DFT results

## Cd4SSeTe2 (space group P-4m2)
PBEsol results
lowest zone-center optical phonon frequency (negative if imaginary): 29.02 cm^-1

## Hf8Ru3Ni (space group P4/mmm)
PBEsol results
lowest zone-center optical phonon frequency (negative if imaginary): 32.84 cm^-1

## Cr6AlP (space group Pm-3)
PBEsol results
lowest zone-center optical phonon frequency (negative if imaginary): 192.7 cm^-1

## Co2Mn (space group Fd-3m)
PBEsol results
lowest zone-center optical phonon frequency (negative if imaginary): 145.8 cm^-1

## SnSe, sheet, +3% biaxial strain in its plane
PBEsol results
lowest zone-center optical phonon frequency (negative if imaginary): 40.43 cm^-1

## FeCuP2O6 (space group R3)
PET-OMat-S (machine-learned potential) results
lowest zone-center optical phonon frequency (negative if imaginary): -61.02 cm^-1

## Al9NiRu2Mo4 (space group P4mm)
PBEsol results
lowest zone-center optical phonon frequency (negative if imaginary): -79.78 cm^-1

## La3Co2NiSn3 (space group P-62m)
PBEsol results
lowest zone-center optical phonon frequency (negative if imaginary): 83.48 cm^-1